First-principles data

Q: What does r2SCAN+SOC give for orthorhombic CsInCuSe2 [Cmme, No. 67]?
A: The formation energy per atom is -0.55 eV per atom.